{"formula": "Ca₃LaIn₄", "sg": "P4/mmm, #123", "xc": "r2SCAN", "resistivity times mean free path along worst axis [×10⁻¹⁶ Ω m²]": 22.0}
{"formula": "Sn2SbSe", "sg": "P4/mmm", "xc": "r2SCAN+rVV10", "resistivity times mean free path along worst axis [×10⁻¹⁶ Ω m²]": 17.1}
{"formula": "ScPtGa4", "sg": "Cmcm", "xc": "r2SCAN", "resistivity times mean free path along worst axis [×10⁻¹⁶ Ω m²]": 28.9}
{"formula": "Rh₄PtZn₂Ga", "sg": "P4/mmm, #123", "xc": "r2SCAN", "resistivity times mean free path along worst axis [×10⁻¹⁶ Ω m²]": 10.3}
{"formula": "Y₂Pd₂Zn₃", "sg": "C2/m, #12", "xc": "r2SCAN", "resistivity times mean free path along worst axis [×10⁻¹⁶ Ω m²]": 22.9}
{"formula": "Y₂In₃Ga₂", "sg": "Cmmm, #65", "xc": "r2SCAN", "resistivity times mean free path along worst axis [×10⁻¹⁶ Ω m²]": 26.5}
{"formula": "YIrPO", "sg": "P4/nmm", "xc": "r2SCAN", "resistivity times mean free path along worst axis [×10⁻¹⁶ Ω m²]": 604}
{"formula": "NdOs₂Si₂", "sg": "I4/mmm, #139", "xc": "r2SCAN", "resistivity times mean free path along worst axis [×10⁻¹⁶ Ω m²]": 16.8}
{"formula": "ZrNi₁₂Al₃", "sg": "P4/mmm, #123", "xc": "r2SCAN", "resistivity times mean free path along worst axis [×10⁻¹⁶ Ω m²]": 35.6, "spin polarisation of current [%]": 12}
{"formula": "Ti₂Mo₂Rh", "sg": "I4/mmm, #139", "xc": "r2SCAN", "resistivity times mean free path along worst axis [×10⁻¹⁶ Ω m²]": 54.0}
{"formula": "FeCo₁₄Ni", "sg": "Amm2, #38", "xc": "r2SCAN", "resistivity times mean free path along worst axis [×10⁻¹⁶ Ω m²]": 10.6, "spin polarisation of current [%]": 82}
{"formula": "TiAuZn6", "sg": "P4/mmm", "xc": "r2SCAN", "resistivity times mean free path along worst axis [×10⁻¹⁶ Ω m²]": 22.0}
{"formula": "Mg₅Ga₄Sn", "sg": "P4/mmm, #123", "xc": "r2SCAN", "resistivity times mean free path along worst axis [×10⁻¹⁶ Ω m²]": 10.3}
{"formula": "La₅NiIn₂", "sg": "Pbam, #55", "xc": "r2SCAN", "resistivity times mean free path along worst axis [×10⁻¹⁶ Ω m²]": 36.3}
{"formula": "EuSi", "sg": "Cmcm, #63", "xc": "r2SCAN", "resistivity times mean free path along worst axis [×10⁻¹⁶ Ω m²]": 37.9, "spin polarisation of current [%]": 7}
{"formula": "Ca₃LaAg₂", "sg": "Pmc2₁, #26", "xc": "r2SCAN", "resistivity times mean free path along worst axis [×10⁻¹⁶ Ω m²]": 36.2, "spin polarisation of current [%]": -9}